Simulation summary

Compound & System & Method & Remark & Lasting energy change (of the relaxed slab and whatever left it, at rest, over the untouched slab and the free projectile) [eV] \\
\hline
clean Si$_{0.5}$Ge$_{0.5}$(100) with the p(2×2) buckled-dimer reconstruction & one impact of a neutral 35 eV Ar atom, normal incidence (polar angle 0°), aim point 0.1 Å from the centre of the widest inter-atomic gap at the top, impact parameters 0.51 Å to Ge 2.9 Å below the top and 1.52 Å to Ge 4.3 Å below the top, slab temperature 0 K & r²SCAN+rVV10 on r²SCAN geometries & not checked against measurements; not converged with the k-mesh; one trajectory, not a mean & 4.52 \\
fluorine-terminated silicon (100) in the 2×1 reconstruction (one F at each end of every dimer) & one impact of a neutral 25 eV Ne atom, perpendicular incidence, target point 0.1 Å from the highest Si, line 0.59 Å from F lying 1.5 Å above the top and 0.10 Å from Si lying at the top, substrate at 0 K & r2SCAN & not checked against measurements; one trajectory, not a mean & 3.27 \\